Calculated properties

Q: What does r2SCAN+rVV10 give for the Zn_i defect in stibnite antimony sulfide?
A: The shortest Zn–S separation, defect charge +2 is 2.30 angstrom and the shortest Zn–S separation, defect charge 0 is 2.27 angstrom.